Relaxed structures from a DFT study of these cases:
- a 2-atom Co cluster on bare rutile TiO2(110)
- a single Co adatom on bare rutile TiO2(110)
- a 3-atom Co cluster on bare rutile TiO2(110)
- a 4-atom Co cluster on bare rutile TiO2(110)
- a 5-atom Co cluster on bare rutile TiO2(110)
- a 6-atom Co cluster on bare rutile TiO2(110)

They can include metastable forms and reference structures, such as a clean host or a free molecule. Learned potentials proposed many of the starting structures, and made any amorphous part.

A slab (Co2H12O78Ti36, net moment 4 μB), relaxed in r2SCAN+rVV10 with the first 54 atoms held:
128
Lattice="10.9719 0 0 3.3121 10.4601 0 0 0 28.6" pbc="T T F"
H 0.693 0.504 2
H 3.074 2.247 2
H 5.455 3.991 2
H 7.836 5.734 2
H 10.216 7.477 2
H 12.597 9.221 2
H 6.2 1.511 2.433
O 2.484 1.582 2.391
O 4.865 3.325 2.391
H 8.581 3.255 2.433
H 10.962 4.998 2.433
O 7.245 5.068 2.391
H 2.371 6.741 2.433
O 9.626 6.812 2.391
H 4.751 8.485 2.433
O 12.007 8.555 2.391
H 7.132 10.228 2.433
O 3.415 10.298 2.391
O 6.676 0.872 3.001
O 9.057 2.615 3.001
O 11.438 4.358 3.001
O 2.846 6.102 3.001
O 5.227 7.845 3.001
O 7.608 9.588 3.001
Ti 0 0 4.27
Ti 5.486 0 4.27
O 9.032 0.152 4.27
O 4.321 1.591 4.27
Ti 2.381 1.743 4.27
Ti 7.867 1.743 4.27
O 11.413 1.895 4.27
O 6.701 3.335 4.27
Ti 4.761 3.487 4.27
Ti 10.247 3.487 4.27
O 2.821 3.639 4.27
O 9.082 5.078 4.27
Ti 1.656 5.23 4.27
Ti 7.142 5.23 4.27
O 5.202 5.382 4.27
O 11.463 6.822 4.27
Ti 4.037 6.973 4.27
Ti 9.523 6.973 4.27
O 7.583 7.125 4.27
O 2.871 8.565 4.27
Ti 6.417 8.717 4.27
Ti 11.903 8.717 4.27
O 9.964 8.869 4.27
O 5.252 10.308 4.27
O 6.676 0.872 5.538
O 9.057 2.615 5.538
O 11.438 4.358 5.538
O 2.846 6.102 5.538
O 5.227 7.845 5.538
O 7.608 9.588 5.538
O 2.399 1.727 6.295
O 4.786 3.479 6.299
O 7.161 5.219 6.308
O 9.537 6.958 6.294
O 11.94 8.712 6.292
O 3.334 10.443 6.301
Ti 3.59 2.545 7.422
Ti 10.803 7.812 7.412
Ti 1.2 0.775 7.538
O 2.429 4.181 7.546
Ti 5.997 4.302 7.466
Ti 8.398 6.048 7.466
O 7.197 7.669 7.545
O 9.569 9.416 7.54
Ti 13.177 9.598 7.55
O 8.633 0.698 7.563
O 4.743 1.023 7.558
O 11.022 2.452 7.55
O 7.118 2.773 7.561
Ti 11.496 4.304 7.627
O 9.502 4.517 7.556
O 4.81 5.923 7.551
O 11.885 6.251 7.551
O 3.295 7.988 7.58
Ti 7.653 9.531 7.622
O 5.688 9.739 7.564
Ti 6.7 0.833 7.68
Ti 9.095 2.577 7.687
Ti 2.886 6.08 7.678
Ti 5.261 7.798 7.683
O 0.032 -0.001 8.819
O 2.413 1.752 8.82
O 4.784 3.486 8.848
O 7.158 5.225 8.85
O 9.532 6.963 8.839
O 11.888 8.693 8.801
O 6.687 0.864 9.541
O 9.061 2.618 9.531
O 11.45 4.351 9.528
O 2.873 6.065 9.542
O 5.267 7.804 9.536
O 7.642 9.553 9.531
Ti 2.419 1.748 10.609
Ti 4.788 3.482 10.633
Ti 7.155 5.215 10.64
Ti 9.548 6.966 10.625
Ti 11.906 8.696 10.598
O 8.986 0.056 10.872
O 11.521 1.931 10.935
Ti 10.314 3.564 10.928
O 11.428 6.82 10.949
O 2.791 8.51 10.858
Ti 6.536 8.719 10.922
Ti 3.299 10.418 10.899
O 5.349 10.365 10.926
Ti 5.529 0.01 11.008
O 4.345 1.637 10.961
Ti 7.899 1.727 11.007
O 6.72 3.368 10.991
O 2.899 3.61 10.974
O 9.062 5.091 10.99
Ti 1.708 5.239 11.006
O 5.265 5.353 11.002
Ti 4.059 6.978 11.007
O 7.617 7.066 11.003
O 9.98 8.8 10.961
O 6.716 0.866 12.087
O 9.21 2.46 12.113
O 11.46 4.354 12.073
O 2.876 6.11 12.087
O 5.149 8.007 12.114
O 7.633 9.58 12.075
Co 10.707 1.332 12.802
Co 4.538 9.773 12.805

A slab (Co2H12O78Ti36, net moment 4 μB), relaxed in r2SCAN+rVV10 with the first 54 atoms held:
128
Lattice="10.9719 0 0 3.3121 10.4601 0 0 0 28.6" pbc="T T F"
H 0.693 0.504 2
H 3.074 2.247 2
H 5.455 3.991 2
H 7.836 5.734 2
H 10.216 7.477 2
H 12.597 9.221 2
H 6.2 1.511 2.433
O 2.484 1.582 2.391
O 4.865 3.325 2.391
H 8.581 3.255 2.433
H 10.962 4.998 2.433
O 7.245 5.068 2.391
H 2.371 6.741 2.433
O 9.626 6.812 2.391
H 4.751 8.485 2.433
O 12.007 8.555 2.391
H 7.132 10.228 2.433
O 3.415 10.298 2.391
O 6.676 0.872 3.001
O 9.057 2.615 3.001
O 11.438 4.358 3.001
O 2.846 6.102 3.001
O 5.227 7.845 3.001
O 7.608 9.588 3.001
Ti 0 0 4.27
Ti 5.486 0 4.27
O 9.032 0.152 4.27
O 4.321 1.591 4.27
Ti 2.381 1.743 4.27
Ti 7.867 1.743 4.27
O 11.413 1.895 4.27
O 6.701 3.335 4.27
Ti 4.761 3.487 4.27
Ti 10.247 3.487 4.27
O 2.821 3.639 4.27
O 9.082 5.078 4.27
Ti 1.656 5.23 4.27
Ti 7.142 5.23 4.27
O 5.202 5.382 4.27
O 11.463 6.822 4.27
Ti 4.037 6.973 4.27
Ti 9.523 6.973 4.27
O 7.583 7.125 4.27
O 2.871 8.565 4.27
Ti 6.417 8.717 4.27
Ti 11.903 8.717 4.27
O 9.964 8.869 4.27
O 5.252 10.308 4.27
O 6.676 0.872 5.538
O 9.057 2.615 5.538
O 11.438 4.358 5.538
O 2.846 6.102 5.538
O 5.227 7.845 5.538
O 7.608 9.588 5.538
O 2.387 1.722 6.3
O 4.78 3.472 6.297
O 7.163 5.221 6.305
O 9.542 6.962 6.303
O 11.931 8.712 6.293
O 3.357 10.458 6.295
Ti 5.965 4.302 7.44
Ti 10.792 7.817 7.437
O 8.63 0.704 7.545
Ti 3.551 2.538 7.47
O 7.114 2.769 7.548
O 2.426 4.193 7.549
O 9.497 4.517 7.539
O 4.802 5.92 7.531
Ti 8.386 6.049 7.466
O 11.891 6.267 7.534
O 7.194 7.665 7.525
O 9.58 9.417 7.527
Ti 13.185 9.613 7.461
Ti 1.256 0.807 7.615
O 4.754 1.016 7.553
O 11.015 2.46 7.565
Ti 9.084 2.575 7.643
Ti 11.487 4.313 7.606
Ti 5.26 7.789 7.642
O 3.3 7.991 7.57
Ti 7.671 9.536 7.6
O 5.681 9.726 7.581
Ti 6.691 0.852 7.706
Ti 2.873 6.09 7.708
O 2.445 1.751 8.813
O 4.8 3.504 8.843
O 11.898 8.694 8.833
O 14.26 10.451 8.802
O 7.162 5.23 8.854
O 9.541 6.966 8.852
O 9.003 2.645 9.516
O 11.432 4.437 9.498
O 5.274 7.729 9.523
O 7.706 9.513 9.499
O 6.69 0.849 9.562
O 2.859 6.077 9.565
O 11.466 1.926 10.588
Ti 4.803 3.494 10.626
Ti 7.16 5.219 10.64
Ti 9.564 6.978 10.639
Ti 11.917 8.704 10.615
O 5.268 10.272 10.572
Ti 2.421 1.743 10.774
Ti 10.29 3.587 10.798
Ti 6.546 8.685 10.79
Ti 3.324 10.444 10.755
O 9.027 0.07 10.91
O 4.383 1.664 10.925
O 2.83 8.565 10.918
Ti 5.542 0.048 11.029
Ti 7.964 1.753 11.039
O 6.748 3.38 11.007
O 2.923 3.626 10.952
O 9.081 5.109 11.002
Ti 1.74 5.242 11.032
O 5.286 5.369 11.025
O 11.441 6.827 11.005
Ti 4.109 7.025 11.049
O 7.641 7.083 11.012
O 9.981 8.815 11.006
O 11.529 4.159 12.046
O 7.432 9.74 12.031
O 6.724 0.879 12.099
O 9.337 2.436 12.053
O 2.89 6.115 12.104
O 5.186 8.097 12.07
Co 5.195 10.26 12.541
Co 11.424 1.85 12.561

A slab (Co2H12O78Ti36, net moment 4.5 μB), relaxed in r2SCAN+rVV10 with the first 54 atoms held:
128
Lattice="10.9719 0 0 3.3121 10.4601 0 0 0 28.6" pbc="T T F"
H 0.693 0.504 2
H 3.074 2.247 2
H 5.455 3.991 2
H 7.836 5.734 2
H 10.216 7.477 2
H 12.597 9.221 2
H 6.2 1.511 2.433
O 2.484 1.582 2.391
O 4.865 3.325 2.391
H 8.581 3.255 2.433
H 10.962 4.998 2.433
O 7.245 5.068 2.391
H 2.371 6.741 2.433
O 9.626 6.812 2.391
H 4.751 8.485 2.433
O 12.007 8.555 2.391
H 7.132 10.228 2.433
O 3.415 10.298 2.391
O 6.676 0.872 3.001
O 9.057 2.615 3.001
O 11.438 4.358 3.001
O 2.846 6.102 3.001
O 5.227 7.845 3.001
O 7.608 9.588 3.001
Ti 0 0 4.27
Ti 5.486 0 4.27
O 9.032 0.152 4.27
O 4.321 1.591 4.27
Ti 2.381 1.743 4.27
Ti 7.867 1.743 4.27
O 11.413 1.895 4.27
O 6.701 3.335 4.27
Ti 4.761 3.487 4.27
Ti 10.247 3.487 4.27
O 2.821 3.639 4.27
O 9.082 5.078 4.27
Ti 1.656 5.23 4.27
Ti 7.142 5.23 4.27
O 5.202 5.382 4.27
O 11.463 6.822 4.27
Ti 4.037 6.973 4.27
Ti 9.523 6.973 4.27
O 7.583 7.125 4.27
O 2.871 8.565 4.27
Ti 6.417 8.717 4.27
Ti 11.903 8.717 4.27
O 9.964 8.869 4.27
O 5.252 10.308 4.27
O 6.676 0.872 5.538
O 9.057 2.615 5.538
O 11.438 4.358 5.538
O 2.846 6.102 5.538
O 5.227 7.845 5.538
O 7.608 9.588 5.538
O 2.395 1.738 6.311
O 4.775 3.479 6.306
O 7.158 5.225 6.302
O 9.537 6.964 6.288
O 11.923 8.714 6.3
O 3.329 10.455 6.307
Ti 5.98 4.363 7.448
Ti 13.101 9.57 7.45
Ti 1.2 0.868 7.467
Ti 3.591 2.61 7.467
Ti 8.372 6.108 7.482
Ti 10.713 7.817 7.477
O 8.639 0.699 7.567
Ti 6.693 0.859 7.621
O 4.737 1.039 7.558
O 11.017 2.437 7.564
O 7.113 2.769 7.558
O 2.431 4.182 7.559
O 9.499 4.514 7.552
O 4.817 5.93 7.566
Ti 2.86 6.093 7.638
O 11.889 6.263 7.554
O 7.187 7.669 7.572
O 3.285 8.007 7.562
O 9.572 9.418 7.551
O 5.668 9.755 7.559
Ti 9.064 2.614 7.66
Ti 11.449 4.351 7.672
Ti 5.24 7.843 7.659
Ti 7.617 9.585 7.658
O 7.171 5.184 8.84
O 9.558 6.96 8.801
O 11.915 8.715 8.841
O 0.018 -0.001 8.86
O 2.389 1.744 8.86
O 4.767 3.481 8.858
O 6.669 0.864 9.546
O 11.443 4.346 9.546
O 2.858 6.092 9.539
O 5.216 7.878 9.548
O 7.618 9.607 9.539
O 9.06 2.638 9.556
Ti 0.005 0.005 10.641
Ti 2.367 1.766 10.644
Ti 4.759 3.503 10.639
Ti 7.145 5.172 10.624
Ti 11.957 8.695 10.62
Ti 9.372 7.08 10.662
O 7.503 7.07 10.844
Ti 5.492 0.108 10.917
O 9.084 0.124 10.971
O 4.279 1.628 11.011
Ti 7.894 1.73 11.018
O 11.445 1.88 10.999
O 6.654 3.343 10.98
Ti 10.248 3.467 10.988
O 2.841 3.607 10.994
O 9.034 5.14 11.048
Ti 1.711 5.253 10.954
O 5.234 5.339 10.966
O 11.478 6.881 10.956
Ti 4.065 6.974 11.001
O 2.871 8.614 10.978
Ti 6.379 8.742 10.982
O 10.035 8.895 11.026
O 5.25 10.368 11.015
O 6.679 0.856 12.087
O 9.063 2.628 12.088
O 11.385 4.462 12.12
O 2.851 6.112 12.072
O 5.247 7.852 12.084
O 7.743 9.444 12.103
Co 10.331 6.144 12.525
Co 9.232 8.384 12.898

A slab (Co2H12O78Ti36, net moment 4 μB), relaxed in r2SCAN+rVV10 with the first 54 atoms held:
128
Lattice="10.9719 0 0 3.3121 10.4601 0 0 0 28.6" pbc="T T F"
H 0.693 0.504 2
H 3.074 2.247 2
H 5.455 3.991 2
H 7.836 5.734 2
H 10.216 7.477 2
H 12.597 9.221 2
H 6.2 1.511 2.433
O 2.484 1.582 2.391
O 4.865 3.325 2.391
H 8.581 3.255 2.433
H 10.962 4.998 2.433
O 7.245 5.068 2.391
H 2.371 6.741 2.433
O 9.626 6.812 2.391
H 4.751 8.485 2.433
O 12.007 8.555 2.391
H 7.132 10.228 2.433
O 3.415 10.298 2.391
O 6.676 0.872 3.001
O 9.057 2.615 3.001
O 11.438 4.358 3.001
O 2.846 6.102 3.001
O 5.227 7.845 3.001
O 7.608 9.588 3.001
Ti 0 0 4.27
Ti 5.486 0 4.27
O 9.032 0.152 4.27
O 4.321 1.591 4.27
Ti 2.381 1.743 4.27
Ti 7.867 1.743 4.27
O 11.413 1.895 4.27
O 6.701 3.335 4.27
Ti 4.761 3.487 4.27
Ti 10.247 3.487 4.27
O 2.821 3.639 4.27
O 9.082 5.078 4.27
Ti 1.656 5.23 4.27
Ti 7.142 5.23 4.27
O 5.202 5.382 4.27
O 11.463 6.822 4.27
Ti 4.037 6.973 4.27
Ti 9.523 6.973 4.27
O 7.583 7.125 4.27
O 2.871 8.565 4.27
Ti 6.417 8.717 4.27
Ti 11.903 8.717 4.27
O 9.964 8.869 4.27
O 5.252 10.308 4.27
O 6.676 0.872 5.538
O 9.057 2.615 5.538
O 11.438 4.358 5.538
O 2.846 6.102 5.538
O 5.227 7.845 5.538
O 7.608 9.588 5.538
O 2.407 1.724 6.302
O 4.789 3.468 6.303
O 7.177 5.218 6.298
O 9.565 6.966 6.303
O 11.912 8.688 6.304
O 3.329 10.431 6.298
Ti 1.216 0.795 7.436
Ti 6.035 4.321 7.44
O 8.644 0.702 7.549
O 11.021 2.432 7.515
Ti 3.631 2.551 7.461
O 2.437 4.174 7.514
O 4.817 5.925 7.519
Ti 8.42 6.122 7.47
O 7.184 7.669 7.542
Ti 13.065 9.521 7.474
O 4.742 1.027 7.555
O 7.135 2.778 7.557
Ti 11.476 4.29 7.584
O 9.517 4.505 7.572
Ti 2.914 6.052 7.591
O 11.894 6.237 7.581
Ti 10.779 7.775 7.611
O 3.299 7.984 7.569
O 9.568 9.425 7.565
O 5.665 9.736 7.558
Ti 6.723 0.823 7.668
Ti 9.091 2.598 7.711
Ti 5.244 7.817 7.709
Ti 7.652 9.537 7.664
O 0.024 0.023 8.838
O 2.398 1.736 8.846
O 4.779 3.477 8.847
O 7.13 5.222 8.841
O 9.501 6.968 8.824
O 11.936 8.728 8.828
O 6.695 0.911 9.523
O 11.5 4.226 9.499
O 2.961 6.006 9.499
O 7.586 9.588 9.52
O 9.104 2.579 9.559
O 5.259 7.799 9.556
Ti 0.023 0.008 10.619
Ti 2.409 1.698 10.63
Ti 4.808 3.456 10.632
Ti 7.142 5.223 10.624
O 11.487 6.751 10.574
Ti 1.737 5.11 10.693
Ti 9.553 6.907 10.763
Ti 11.984 8.684 10.778
O 9.987 8.864 10.758
O 9.035 5.048 10.917
O 2.936 8.615 10.901
Ti 8.795 10.457 10.929
O 9.113 0.105 10.967
O 4.317 1.609 10.987
Ti 7.887 1.712 11.026
O 11.495 1.861 11.018
O 6.69 3.339 10.982
Ti 10.271 3.469 11.047
O 2.881 3.573 10.989
O 5.215 5.304 11.017
Ti 4.038 6.945 11.046
O 7.606 7.041 10.968
Ti 6.436 8.68 11.022
O 5.267 10.327 10.972
O 2.655 6.218 12.035
O 6.742 0.736 12.072
O 9.084 2.595 12.1
O 11.42 4.527 12.054
O 5.236 7.817 12.097
O 7.715 9.496 12.066
Co 11.614 6.513 12.57
Co 10.338 8.464 12.649

A slab (Co2H12O78Ti36, net moment 4 μB), relaxed in r2SCAN+rVV10 with the first 54 atoms held:
128
Lattice="10.9719 0 0 3.3121 10.4601 0 0 0 28.6" pbc="T T F"
H 0.693 0.504 2
H 3.074 2.247 2
H 5.455 3.991 2
H 7.836 5.734 2
H 10.216 7.477 2
H 12.597 9.221 2
H 6.2 1.511 2.433
O 2.484 1.582 2.391
O 4.865 3.325 2.391
H 8.581 3.255 2.433
H 10.962 4.998 2.433
O 7.245 5.068 2.391
H 2.371 6.741 2.433
O 9.626 6.812 2.391
H 4.751 8.485 2.433
O 12.007 8.555 2.391
H 7.132 10.228 2.433
O 3.415 10.298 2.391
O 6.676 0.872 3.001
O 9.057 2.615 3.001
O 11.438 4.358 3.001
O 2.846 6.102 3.001
O 5.227 7.845 3.001
O 7.608 9.588 3.001
Ti 0 0 4.27
Ti 5.486 0 4.27
O 9.032 0.152 4.27
O 4.321 1.591 4.27
Ti 2.381 1.743 4.27
Ti 7.867 1.743 4.27
O 11.413 1.895 4.27
O 6.701 3.335 4.27
Ti 4.761 3.487 4.27
Ti 10.247 3.487 4.27
O 2.821 3.639 4.27
O 9.082 5.078 4.27
Ti 1.656 5.23 4.27
Ti 7.142 5.23 4.27
O 5.202 5.382 4.27
O 11.463 6.822 4.27
Ti 4.037 6.973 4.27
Ti 9.523 6.973 4.27
O 7.583 7.125 4.27
O 2.871 8.565 4.27
Ti 6.417 8.717 4.27
Ti 11.903 8.717 4.27
O 9.964 8.869 4.27
O 5.252 10.308 4.27
O 6.676 0.872 5.538
O 9.057 2.615 5.538
O 11.438 4.358 5.538
O 2.846 6.102 5.538
O 5.227 7.845 5.538
O 7.608 9.588 5.538
O 2.4 1.732 6.31
O 4.776 3.471 6.299
O 7.17 5.223 6.293
O 9.547 6.959 6.294
O 11.918 8.698 6.294
O 3.337 10.454 6.3
Ti 6.024 4.338 7.423
Ti 13.114 9.52 7.424
O 8.643 0.707 7.544
Ti 1.228 0.824 7.469
O 11.018 2.435 7.549
Ti 3.626 2.571 7.469
O 2.429 4.179 7.548
O 4.819 5.929 7.546
Ti 8.414 6.103 7.53
Ti 10.717 7.765 7.53
O 9.568 9.422 7.543
O 4.744 1.032 7.559
Ti 9.088 2.593 7.649
O 7.119 2.76 7.555
O 9.508 4.505 7.558
O 11.898 6.253 7.578
O 7.182 7.672 7.563
O 3.287 7.997 7.557
O 5.675 9.749 7.557
Ti 6.725 0.828 7.65
Ti 11.472 4.318 7.679
Ti 2.883 6.053 7.669
Ti 5.255 7.812 7.669
Ti 7.642 9.558 7.679
O 4.763 3.478 8.846
O 7.156 5.175 8.811
O 9.539 6.965 8.804
O 11.916 8.762 8.81
O 3.339 10.455 8.846
O 2.395 1.737 8.853
O 6.692 0.836 9.54
O 9.083 2.615 9.54
O 11.46 4.305 9.539
O 2.9 6.057 9.533
O 5.219 7.855 9.531
O 7.629 9.606 9.536
Ti 2.396 1.733 10.645
Ti 4.77 3.484 10.634
Ti 7.135 5.218 10.604
Ti 11.943 8.706 10.602
Ti 3.337 10.438 10.633
O 11.551 6.879 10.765
O 7.531 7.041 10.774
O 6.652 3.325 10.945
Ti 9.54 6.961 10.853
Ti 5.516 0.045 10.957
O 9.116 0.133 10.954
O 4.298 1.601 11.001
Ti 7.881 1.729 11.016
O 11.47 1.857 11.01
Ti 10.246 3.412 10.957
O 2.838 3.581 11.001
O 8.991 5.028 11.021
Ti 1.676 5.243 10.98
O 5.223 5.315 10.976
Ti 4.051 6.958 11.005
O 2.887 8.604 10.965
Ti 6.425 8.675 10.979
O 10.091 8.892 11.027
O 5.271 10.339 10.992
O 6.684 0.868 12.086
O 9.079 2.594 12.087
O 11.319 4.519 12.112
O 2.837 6.106 12.073
O 5.266 7.817 12.072
O 7.759 9.402 12.11
Co 9.91 5.767 12.827
Co 9.17 8.153 12.827

A slab (Co2H12O78Ti36, net moment 4 μB), relaxed in r2SCAN+rVV10 with the first 54 atoms held:
128
Lattice="10.9719 0 0 3.3121 10.4601 0 0 0 28.6" pbc="T T F"
H 0.693 0.504 2
H 3.074 2.247 2
H 5.455 3.991 2
H 7.836 5.734 2
H 10.216 7.477 2
H 12.597 9.221 2
H 6.2 1.511 2.433
O 2.484 1.582 2.391
O 4.865 3.325 2.391
H 8.581 3.255 2.433
H 10.962 4.998 2.433
O 7.245 5.068 2.391
H 2.371 6.741 2.433
O 9.626 6.812 2.391
H 4.751 8.485 2.433
O 12.007 8.555 2.391
H 7.132 10.228 2.433
O 3.415 10.298 2.391
O 6.676 0.872 3.001
O 9.057 2.615 3.001
O 11.438 4.358 3.001
O 2.846 6.102 3.001
O 5.227 7.845 3.001
O 7.608 9.588 3.001
Ti 0 0 4.27
Ti 5.486 0 4.27
O 9.032 0.152 4.27
O 4.321 1.591 4.27
Ti 2.381 1.743 4.27
Ti 7.867 1.743 4.27
O 11.413 1.895 4.27
O 6.701 3.335 4.27
Ti 4.761 3.487 4.27
Ti 10.247 3.487 4.27
O 2.821 3.639 4.27
O 9.082 5.078 4.27
Ti 1.656 5.23 4.27
Ti 7.142 5.23 4.27
O 5.202 5.382 4.27
O 11.463 6.822 4.27
Ti 4.037 6.973 4.27
Ti 9.523 6.973 4.27
O 7.583 7.125 4.27
O 2.871 8.565 4.27
Ti 6.417 8.717 4.27
Ti 11.903 8.717 4.27
O 9.964 8.869 4.27
O 5.252 10.308 4.27
O 6.676 0.872 5.538
O 9.057 2.615 5.538
O 11.438 4.358 5.538
O 2.846 6.102 5.538
O 5.227 7.845 5.538
O 7.608 9.588 5.538
O 2.417 1.728 6.296
O 4.785 3.47 6.292
O 7.166 5.206 6.297
O 9.55 6.956 6.302
O 11.928 8.697 6.309
O 3.335 10.44 6.3
Ti 1.25 0.873 7.429
Ti 8.327 6.066 7.433
O 8.648 0.688 7.538
O 11.02 2.438 7.527
Ti 3.642 2.63 7.53
O 2.428 4.186 7.54
Ti 5.931 4.314 7.524
O 4.812 5.933 7.543
O 7.19 7.663 7.532
Ti 10.734 7.818 7.466
O 9.582 9.407 7.54
Ti 13.124 9.58 7.465
O 4.742 1.011 7.586
Ti 9.078 2.603 7.644
O 7.138 2.764 7.57
O 9.508 4.508 7.576
O 11.881 6.253 7.572
O 3.294 7.999 7.569
O 5.681 9.745 7.574
Ti 6.7 0.851 7.677
Ti 11.466 4.329 7.667
Ti 2.865 6.085 7.685
Ti 5.247 7.826 7.657
Ti 7.635 9.565 7.674
O 2.346 1.769 8.82
O 4.79 3.478 8.803
O 7.158 5.246 8.828
O 9.539 6.974 8.846
O 11.921 8.706 8.85
O 3.321 10.45 8.843
O 6.727 0.83 9.533
O 9.105 2.56 9.532
O 11.485 4.319 9.542
O 2.865 6.071 9.54
O 5.252 7.82 9.532
O 7.663 9.508 9.536
Ti 2.364 1.743 10.617
Ti 7.148 5.249 10.623
Ti 9.543 6.951 10.633
Ti 11.941 8.673 10.639
Ti 3.346 10.432 10.628
O 4.233 1.463 10.785
Ti 4.869 3.277 10.822
Ti 7.982 1.706 10.942
O 6.852 3.385 10.919
O 9.104 5.109 10.943
O 5.234 10.312 10.942
O 9.075 0.07 11.007
O 11.43 1.812 10.977
O 2.856 3.539 11.047
Ti 10.268 3.484 11.01
Ti 1.662 5.198 10.993
O 5.282 5.353 10.968
O 11.475 6.831 10.97
Ti 4.097 6.976 10.971
O 7.662 7.086 10.99
O 2.868 8.564 10.965
Ti 6.447 8.713 11.006
O 10.041 8.82 11.008
Ti 8.825 10.401 10.992
O 6.599 1.009 12.102
O 9.091 2.583 12.082
O 11.464 4.341 12.085
O 2.918 6.025 12.12
O 5.253 7.824 12.074
O 7.635 9.579 12.083
Co 4.169 4.493 12.593
Co 5.967 2.75 12.836

A slab (Co2H12O78Ti36, net moment 4.5 μB), relaxed in r2SCAN+rVV10 with the first 54 atoms held:
128
Lattice="10.9719 0 0 3.3121 10.4601 0 0 0 28.6" pbc="T T F"
H 0.693 0.504 2
H 3.074 2.247 2
H 5.455 3.991 2
H 7.836 5.734 2
H 10.216 7.477 2
H 12.597 9.221 2
H 6.2 1.511 2.433
O 2.484 1.582 2.391
O 4.865 3.325 2.391
H 8.581 3.255 2.433
H 10.962 4.998 2.433
O 7.245 5.068 2.391
H 2.371 6.741 2.433
O 9.626 6.812 2.391
H 4.751 8.485 2.433
O 12.007 8.555 2.391
H 7.132 10.228 2.433
O 3.415 10.298 2.391
O 6.676 0.872 3.001
O 9.057 2.615 3.001
O 11.438 4.358 3.001
O 2.846 6.102 3.001
O 5.227 7.845 3.001
O 7.608 9.588 3.001
Ti 0 0 4.27
Ti 5.486 0 4.27
O 9.032 0.152 4.27
O 4.321 1.591 4.27
Ti 2.381 1.743 4.27
Ti 7.867 1.743 4.27
O 11.413 1.895 4.27
O 6.701 3.335 4.27
Ti 4.761 3.487 4.27
Ti 10.247 3.487 4.27
O 2.821 3.639 4.27
O 9.082 5.078 4.27
Ti 1.656 5.23 4.27
Ti 7.142 5.23 4.27
O 5.202 5.382 4.27
O 11.463 6.822 4.27
Ti 4.037 6.973 4.27
Ti 9.523 6.973 4.27
O 7.583 7.125 4.27
O 2.871 8.565 4.27
Ti 6.417 8.717 4.27
Ti 11.903 8.717 4.27
O 9.964 8.869 4.27
O 5.252 10.308 4.27
O 6.676 0.872 5.538
O 9.057 2.615 5.538
O 11.438 4.358 5.538
O 2.846 6.102 5.538
O 5.227 7.845 5.538
O 7.608 9.588 5.538
O 2.395 1.734 6.288
O 4.781 3.484 6.3
O 7.158 5.226 6.308
O 9.537 6.968 6.311
O 11.916 8.71 6.306
O 3.328 10.456 6.302
Ti 13.123 9.592 7.448
Ti 1.23 0.878 7.483
Ti 3.57 2.588 7.478
Ti 5.958 4.34 7.45
Ti 8.342 6.099 7.467
Ti 10.732 7.841 7.466
O 8.647 0.701 7.566
Ti 6.69 0.863 7.637
O 4.748 1.032 7.555
O 11.016 2.44 7.572
O 7.115 2.777 7.563
O 2.429 4.188 7.552
O 9.497 4.525 7.561
O 4.809 5.929 7.567
Ti 2.862 6.09 7.62
O 11.879 6.269 7.559
O 7.187 7.667 7.565
O 3.283 8 7.559
O 9.573 9.412 7.56
O 5.669 9.743 7.552
Ti 9.07 2.613 7.659
Ti 11.446 4.355 7.659
Ti 5.234 7.844 7.661
Ti 7.619 9.582 7.672
O 2.416 1.729 8.802
O 4.773 3.486 8.842
O 3.341 10.415 8.841
O 7.16 5.229 8.861
O 9.531 6.974 8.861
O 11.909 8.712 8.859
O 6.689 0.862 9.54
O 9.047 2.649 9.549
O 11.448 4.377 9.54
O 2.839 6.095 9.546
O 7.612 9.577 9.546
O 5.23 7.867 9.556
Ti 4.814 3.467 10.62
Ti 7.147 5.234 10.642
Ti 9.509 6.997 10.644
Ti 11.9 8.732 10.639
Ti 3.314 10.403 10.624
Ti 2.231 1.849 10.664
O 11.333 1.84 10.85
Ti 12.634 5.337 10.917
Ti 5.54 0.024 10.954
O 9.063 0.109 10.967
O 4.337 1.652 10.957
Ti 7.894 1.743 11.001
O 6.7 3.384 10.979
Ti 10.207 3.511 10.983
O 2.892 3.666 11.027
O 9.08 5.139 11.014
O 5.254 5.355 10.972
O 11.421 6.858 11.011
Ti 4.062 6.96 11.019
O 7.615 7.109 10.999
O 2.824 8.575 10.98
Ti 6.418 8.697 10.988
O 9.983 8.837 10.994
O 5.203 10.369 11.048
O 6.681 0.881 12.073
O 9.075 2.623 12.085
O 11.572 4.214 12.105
O 2.849 6.088 12.087
O 5.233 7.858 12.088
O 7.555 9.69 12.119
Co 3.187 0.912 12.521
Co 2.088 3.154 12.9
